Simulation summary

Y₂Sc₂Si₂N (I4/mmm, tetragonal)
functional: r²SCAN
nearest-neighbour bond length d(Sc–N): 2.14 angstrom
nearest-neighbour bond length d(Y–N): 2.53 angstrom
nearest-neighbour bond length d(Sc–Si): 2.93 angstrom

ordered Hf₀.₅Zr₀.₅CuGa (P6̄m2, hexagonal)
functional: r²SCAN
5d-projected local density of states at the Fermi level per eV per hafnium atom: 0.49
4d-projected local density of states at the Fermi level per eV per zirconium atom: 0.40
3d-projected local density of states at the Fermi level per eV per copper atom: 0.076
4s-projected local density of states at the Fermi level per eV per gallium atom: 0.004
4p-projected local density of states at the Fermi level per eV per gallium atom: 0.10

KLiWO4 (Cc)
functional: r²SCAN
electron band mass: 1.20 mₑ

CaAlAs (Cmcm, orthorhombic)
functional: r²SCAN
CIELAB lightness L*: 68
a* coordinate in CIELAB color space: -1
b* (CIELAB color): -5
chroma C*: 5

Cs₂TlFeO₄ (I4̄, tetragonal)
functional: r2SCAN+U
magnitude of ms(Fe) with SOC: 3.73 μ_B

MnFeTe₄ (C2/m, monoclinic)
functional: r2SCAN+rVV10
spontaneous magnetization: 0.25 T
degree of spin polarisation at the Fermi energy: 31 %

Ti₅PtSb₃ (P6₃/mcm, hexagonal)
functional: r²SCAN
hyperbolic bandwidth: 0.00 eV
mean ε2 over 800–2500 nm (interband only, no Drude term): 40

NiRhZn (P3̄m1, trigonal)
functional: r²SCAN
3d-projected local density of states at the Fermi level per eV per nickel atom: 0.56
4d-projected local density of states at the Fermi level per eV per rhodium atom: 0.48
3d-projected local density of states at the Fermi level per eV per zinc atom: 0.015

C₁₇H₁₃FN₂OS (P1̄, triclinic)
functional: r2SCAN+rVV10
nearest-neighbour bond length d(H–N): 1.02 angstrom
nearest-neighbour bond length d(C–H): 1.08 angstrom
nearest-neighbour bond length d(C–O): 1.22 angstrom
closest C–C contact distance: 1.35 angstrom
nearest-neighbour bond length d(C–F): 1.35 angstrom
nearest-neighbour bond length d(C–N): 1.35 angstrom

BaHfF₆ (Fm3̄m, cubic)
functional: r²SCAN
Ba-site Vzz: 0.00 ×10²¹ V/m²
Hf-site Vzz: 0.00 ×10²¹ V/m²
F-site Vzz: 3.76 ×10²¹ V/m²
F-site field-gradient asymmetry parameter: 0.00

La6Mg5Bi (Cmmm)
functional: r²SCAN
C11: 75.3 GPa
C12: 6.4 GPa
C13: 33.7 GPa
C22: 74.4 GPa
C23: 30.0 GPa
C33: 47.7 GPa

Y₂Pt₄In₃Sn (P4̄m2, tetragonal)
functional: r²SCAN
CIELAB lightness L*: 75
a* coordinate in CIELAB color space: 3
b* (CIELAB color): 3
chroma C*: 4

Rb₂PbHf₃O₈ (R3m, rhombohedral)
functional: r²SCAN
effective mass of conduction electrons within the a–b plane: 0.98 mₑ
me* along c: 1.4 mₑ

CsNa₂BSe₃ (Pmmn, orthorhombic)
functional: r2SCAN + SOC
energy separation of the spin-split valence bands: 0.00 meV
spin-splitting coefficient αVB: 0.00 eV Å
conduction-band spin splitting Δc: 0.00 meV
coefficient α of the linear-in-k spin splitting in the conduction band: 0.00 eV Å

C₁₄H₂₀Cl₂N₄O₄ (P1̄, triclinic)
functional: HSE
calculated energy band gap: 3.7 eV

HfIr2Au (P4/mmm)
functional: r²SCAN
real dielectric function ε1(633 nm): 16
ε″(633 nm): 22

HfZrRhZn (P4mm, tetragonal)
functional: r²SCAN
ρλ product along the least favorable axis: 15.9 ×10⁻¹⁶ Ω m²

K4Ce3ScS8 (R-3m)
functional: r2SCAN+rVV10 shifted to the HSE06 gap
long-wavelength limit of the optical refractive index n∞: 2.04
high-frequency dielectric constant ε∞: 4.15
real refractive index (589 nm): 2.10
Δn(λ → ∞): 0.113
double refraction for 589 nm light: 0.138
direct absorption onset at α = 1 μm⁻¹: 2.86 eV

RhPdSn₆ (C2/m, monoclinic)
functional: r²SCAN
CIELAB lightness L*: 85
a* coordinate in CIELAB color space: 0.00
b* (CIELAB color): 4
chroma C*: 4

Sr₄SnTe₅ (I4, tetragonal)
functional: r2SCAN+rVV10
enthalpy of formation: -1.7 eV per atom

Ba₂CaCu₂ (P4/mbm, tetragonal)
functional: r²SCAN
bare Drude plasma energy: 2.39 eV
energy of the lowest plasmon mode: 6.84 eV
−ε1/ε2 at 633 nm: 0.73
αs (opaque sample): 39 %
luminous transmittance of a 10 nm thick film: 46 %
hyperbolic bandwidth: 0.00 eV

CsCoRhS3 (P21/m)
functional: r2SCAN shifted to the HSE06 gap
calculated absorption onset energy minus bandgap: 0.08 eV
direct absorption onset at α = 10 μm⁻¹: 2.15 eV
optical absorption coefficient for vertical transitions at a wavelength of 589 nm: 0.00 per μm
limiting efficiency of a 0.5-micrometre-thick solar cell based on the direct absorption spectrum: 19.0 %

Cs₄NaPu₃O₁₂ (I4/m, tetragonal)
functional: r2SCAN+U
spontaneous magnetization: 0.17 T

K3La3PtO8 (R-3m)
functional: r²SCAN
electron density-of-states effective mass: 2.2 mₑ
conduction band effective density of states Nc at 300 K: 8e+19 cm⁻³
energy separation to the next conduction band: 0.60 eV
mh*: 2.4 mₑ
hole density-of-states effective mass: 8.6 mₑ
NV (300 K): 6.4e+20 cm⁻³